- CsBaP in No. 129: LDA (VWN) theoretical bandgap 0.7 eV